Br at an interstitial site in skutterudite cobalt triarsenide was studied in the study of a defect (r²SCAN, against HSE06's band edges), where its mid-gap defect formation energy in the most favourable chemical-potential limit equals 0.87 eV and its interstitial formation energy at mid-gap (elemental reference) equals -0.21 eV.
Within r2SCAN meta-GGA, the intermetallic NdPtAl3 (100) surface (space group I4mm) is found to have a surface energy γ of 1.5 J m-2.
Ge2Se (space group Cmcm) was studied in r²SCAN+D4, where its elongation of the crystal's equilibrium form equals 1.15, its flatness of the Wulff construction equals 4.08, its Wulff area ratio A_{hkl}/A_total for the dominant form equals 68 %, its surface energy weighted by Wulff facet area fractions equals 0.30 J m-2, its 5 nm particle formation energy equals -0.032 eV per atom and its sphericity of the Wulff shape equals 0.66.
KPt2Te3 (potassium platinum telluride) (space group R-3m) was studied in r²SCAN+rVV10, where its ΔH_f equals -0.6 eV per atom.
Within G0W0 with spin-orbit coupling, ordered Cd0.25Zn0.75Te (space group P-4m2) is found to have a calculated energy gap of 2.0 eV.
BiSc7Al24N32 (space group Cmm2) was studied in r2SCAN meta-GGA, where its high-frequency dielectric constant ε_∞ (r2SCAN) equals 5.29.
Within r2SCAN meta-GGA, the (001) surface of monoclinic AlNbO4 (space group C2/m) is found to have a valence band maximum below the vacuum level of 7.2 eV.
Ga8O18B4 (space group Cm) was studied in r2SCAN meta-GGA, where its ΔH_f equals -2.2 eV per atom.
V3TcB4 (vanadium technetium boride) (space group Pmm2) was studied in r2SCAN meta-GGA, where its density equals 6.67 g/cm3, its decomposition energy (negative if stable) equals -3 meV/atom, its E_coh equals 6.43 eV per atom and its D(E_F) equals 0.44 per eV per atom.
Within r²SCAN+rVV10, Ag2HfTe3 (silver hafnium telluride) (space group C2/m) (remark: another defect is cheaper) is found to have a formation energy of the most stable exchange antisite pair of 1.43 eV.
ZnCu2GeTe3Se (space group Cm) was studied in HSE06 with spin-orbit coupling where it matters, averaged at 300 K, over all directions, where its HSE06 mean hole effective mass m_h* equals 0.36 m₀.
Within r²SCAN+rVV10, intermetallic Y6Ni2Cu (space group Immm) is found to have a magnetic moment per atom of 0.0 μ_B/atom.
Mg7Zn16AlAs16 (magnesium zinc aluminum arsenide) (space group C2/m) was studied in B3LYP, where its magnetic moment per atom equals 0.0 μ_B/atom.
intermetallic Ba3YMg4 (space group P4/mmm) was studied in r2SCAN meta-GGA (remark: the magnetic order is undecided), where its maximum local magnetic moment equals 0.09 μ_B, its saturation magnetization equals 0.01 T and its magnitude of the spin polarisation P at the Fermi energy equals 7 %.
Cd3BeS4 (cadmium beryllium sulfide) (space group Pmn2_1) was studied in HSE06 hybrid DFT, where its calculated energy gap equals 2.8 eV.
Within HSE06 with spin-orbit coupling where it matters, at 300 K, Ba4Lu6O13 (barium lutetium oxide) (space group Iba2) is found to have a HSE06 electron DOS mass of 0.49 m₀.